DFT results

Formula	Symmetry	System	Theory	Calculated minimum direct band gap over the sampled k-points [eV]
HfSTe	P-3m1	disordered solid solution	hybrid DFT (HSE06)	1.64